DFT results

compound & case & theory & remark & result \\
\hline
low-density amorphous InGaZnO4 (5.24 g/cm³) & O atom (neighbours Ga at 1.87 Å (which has 4 O), Ga at 1.87 Å (4 O), In at 2.20 Å (3 O); 3.92 Å from the defect) at an O vacancy holding one H (charge 0; as H on metal; the missing O was bonded to 1 In and 2 Zn; nearest metals Zn at 1.6 Å, Zn at 2.0 Å, In at 2.1 Å, Zn at 3.8 Å and In at 4.0 Å) & DFT (r2SCAN) & a learned potential made the glass; it may ionize in a larger cell; this form is never the stable one in HSE06 & s-like net spin within the atom's PAW radius 0.012 electrons; spin-up minus spin-down p occupancy of the atom's PAW sphere 0.038 electrons \\
amorphous In-Ga-Zn-O (In:Ga:Zn = 1:4:1) & O atom (neighbours Ga at 1.98 Å (which has 5 O), Zn at 1.98 Å (4 O), Zn at 2.01 Å (4 O), In at 2.31 Å (5 O); 2.42 Å from the defect) at an O vacancy with one H 4.3 Å away (charge 0; as H on metal; the missing O was bonded to 3 Ga; the metals nearest to the vacant site are Ga at 1.7 Å, Zn at 2.0 Å, In at 2.1 Å, Ga at 3.1 Å and Zn at 3.4 Å) & HSE06 on r2SCAN geometries & a learned potential made the glass; this form is never the stable one in HSE06 & s-like net spin within the atom's PAW radius 0.004 electrons; spin-up minus spin-down p occupancy of the atom's PAW sphere 0.042 electrons \\
amorphous In-Ga-Zn-O (In:Ga:Zn = 2:3:1) & O atom (neighbours Ga at 1.80 Å (which has 3 O), Ga at 1.81 Å (4 O); 3.23 Å from the defect) at an O vacancy holding one H (charge 0; as H on metal; the missing O was bonded to 2 In, 1 Ga and 1 Zn; nearest metals In at 2.0 Å, Zn at 2.2 Å, Ga at 2.4 Å, In at 2.9 Å and Ga at 3.5 Å) & LAK on r2SCAN geometries & a learned potential made the glass; it may ionize in a larger cell; this form is never the stable one in HSE06 & s-like net spin within the atom's PAW radius 0.004 electrons; spin-up minus spin-down p occupancy of the atom's PAW sphere 0.055 electrons \\
amorphous In-Ga-Zn-O (In:Ga:Zn = 5:1:6) & In atom (neighbours O at 2.09, 2.15, 2.21, 2.22, 2.24 and 2.63 Å; nearest metal Zn at 3.13 Å; 5.18 Å from the defect) at an O vacancy holding one H (charge 0; as H on metal; the missing O was bonded to 1 In, 1 Ga and 2 Zn; nearest metals Ga at 1.6 Å, In at 2.0 Å, Zn at 2.6 Å, Zn at 2.7 Å and Zn at 2.7 Å) & DFT (r2SCAN) & a learned potential made the glass; it may ionize in a larger cell; this form is never the stable one in HSE06 & s-like net spin within the atom's PAW radius 0.005 electrons; spin-up minus spin-down p occupancy of the atom's PAW sphere 0.002 electrons; net spin of d character in the atom's projector augmented-wave sphere 0.001 electrons \\